{"compound": "alpha-cristobalite SiO2 (101) surface carrying 4.9 × 10¹⁴ single silanols/cm²", "system": "band of the antisymmetric C-H stretch of CH2 bonded to two C (mixed with the C-H stretch of CH bonded to two C and Ir; 3 modes per cell) at the reacting site after the step O-H* + Ir(EtCp)(cod) → O-Ir(cod)* + EtCpH (cod = 1,5-cyclooctadiene), supercell cross-section 1.6 nm²", "method": "rev-vdW-DF2", "remark": "the product may have lower forms", "mean bond distance of the stretching bonds [Å]": 1.103}